{"formula": "monoclinic Rb2Mn2C12O12·2H2O", "sg": "P2_1/c", "xc": "DFT (r2SCAN)", "largest atomic moment [μB]": 4.16, "magnetisation [T]": 0.00, "lead of parallel spins over the best other order [meV per magnetic atom]": -4}
{"formula": "orthorhombic lanthanum monogermanide", "sg": "Pnma", "xc": "r2SCAN+rVV10", "remark": "the magnetic order is undecided", "largest atomic moment [μB]": 0.06, "magnetisation [T]": 0.00, "size of the spin polarisation at Fermi level [%]": 0.00, "lead of parallel spins over the best other order [meV per magnetic atom]": -3}
{"formula": "Fe4Ti2O9", "sg": "P-1", "xc": "r2SCAN+U", "largest atomic moment [μB]": 3.92, "magnetisation [T]": 0.00, "lead of parallel spins over the best other order [meV per magnetic atom]": -77}
{"formula": "Fe6Ga2N", "sg": "P4/mmm", "xc": "DFT (r2SCAN)", "largest atomic moment [μB]": 2.72, "magnetisation [T]": 0.62, "size of the spin polarisation at Fermi level [%]": 11, "lead of parallel spins over the best other order [meV per magnetic atom]": -31}
{"formula": "monoclinic Mn9Co8ZnAl18", "sg": "C2/m", "xc": "DFT (r2SCAN)", "largest atomic moment [μB]": 2.96, "magnetisation [T]": 0.61, "size of the spin polarisation at Fermi level [%]": 10, "lead of parallel spins over the best other order [meV per magnetic atom]": 39}
{"formula": "cubic Co7IrPd24", "sg": "Pm-3m", "xc": "DFT (r2SCAN)", "largest atomic moment [μB]": 2.36, "magnetisation [T]": 0.61, "size of the spin polarisation at Fermi level [%]": 50, "lead of parallel spins over the best other order [meV per magnetic atom]": 29}
{"formula": "hexagonal La3MnGaSe7", "sg": "P6_3", "xc": "r2SCAN+rVV10", "largest atomic moment [μB]": 4.32, "magnetisation [T]": 0.00, "lead of parallel spins over the best other order [meV per magnetic atom]": -77}
{"formula": "rhombohedral GdGaF6", "sg": "R-3", "xc": "DFT (r2SCAN)", "remark": "the magnetic order is undecided", "largest atomic moment [μB]": 6.85, "magnetisation [T]": 0.67, "lead of parallel spins over the best other order [meV per magnetic atom]": 0.0}
{"formula": "triclinic AuRu11O48", "sg": "P1", "xc": "r2SCAN+rVV10", "remark": "the magnetic order is undecided", "largest atomic moment [μB]": 1.06, "magnetisation [T]": 0.07, "lead of parallel spins over the best other order [meV per magnetic atom]": 0.0}
{"formula": "rhombohedral U3Zr5N8", "sg": "R-3m", "xc": "DFT (r2SCAN)", "remark": "the magnetic order is undecided", "largest atomic moment [μB]": 1.28, "magnetisation [T]": 0.28, "size of the spin polarisation at Fermi level [%]": 27, "lead of parallel spins over the best other order [meV per magnetic atom]": 2}
{"formula": "B2 VMn", "xc": "DFT (r2SCAN)", "largest atomic moment [μB]": 2.62, "magnetisation [T]": 0.09, "size of the spin polarisation at Fermi level [%]": 6}
{"formula": "orthorhombic PuCu6Ga6", "sg": "Immm", "xc": "DFT (r2SCAN)", "largest atomic moment [μB]": 4.89, "magnetisation [T]": 0.00, "size of the spin polarisation at Fermi level [%]": 0.00, "lead of parallel spins over the best other order [meV per magnetic atom]": -19}